At the B3LYP-D4/C-PCM with no outer waters level, [Bi(C6H4O2)2]⁻(aq) (distorted seesaw, singlet, ligand bound by 4 phenolic O; ligand, in any protonation state: catecholate) shows a shortest bond length from Bi to the ligand's phenolic O of 2.199 Å and a longest bond length from Bi to the ligand's phenolic O of 2.281 Å.